DFT results

Compound	Case	Method	Remark	Differential adsorption reaction energy per molecule, 0 → 0.7 molecules/nm² (negative = exothermic) [eV]	Differential adsorption reaction energy per molecule, 0.7 → 1.3 molecules/nm² (negative = exothermic) [eV]	Differential adsorption reaction energy per molecule, 1.3 → 2 molecules/nm² (negative = exothermic) [eV]	Differential adsorption reaction energy per molecule, 2 → 2.7 molecules/nm² (negative = exothermic) [eV]	Differential adsorption reaction energy per molecule, 2.7 → 3.4 molecules/nm² (negative = exothermic) [eV]	Differential adsorption reaction energy per molecule, 3.4 → 4 molecules/nm² (negative = exothermic) [eV]
bare Cu(111) slab	inhibitor layer of benzenethiol (bound by PhSH → C6H5S* + ½ H2), 1.48 nm² supercell	RPBE//r2SCAN+rVV10	r2SCAN+rVV10 missed its lab check on layers' densities and losses	0.14	0.17	0.10	-0.17	0.26	0.38